At the hybrid DFT (HSE06) level, ScAsSe2S in P21/m (remark: or more) shows an electron mass in HSE06, in the heaviest direction of 50 mₑ.